DFT results

Calculations on C22H34Al2N2 (P-1) with r²SCAN+rVV10 yield an electron DOS effective mass of 8.8 m0, an effective DOS Nc (T = 300 K) of 6.5e+20 cm⁻³, an energy offset of the second conduction band from the first of 0.15 eV, an effective mass of a hole (m*h) of 17 m0, a valence-band density-of-states effective mass of 12 m0 and an effective density of states at the valence band edge at 300 K of 1e+21 cm⁻³.
With r²SCAN+rVV10, we obtain for C21H19P (P1) an electron DOS effective mass of 4.2 m0, an effective DOS Nc (T = 300 K) of 2.2e+20 cm⁻³, an energy offset of the second conduction band from the first of 0.51 eV, an effective mass of a hole (m*h) of 3.1 m0, a valence-band density-of-states effective mass of 5.3 m0 and an effective density of states at the valence band edge at 300 K of 3e+20 cm⁻³.